Simulation summary

[r2SCAN+rVV10] clean Cu(111), reaction SiH3(NiPr2) → SiH3* + NiPr2* (dissociative adsorption), 0.88 nm² cell: transition-state Bader charge of the reacting Cu atom = 0.23 e, transition-state Bader charge of the reacting Si atom = 1.94 e, transition-state Bader charge of the reacting N atom = -1.04 e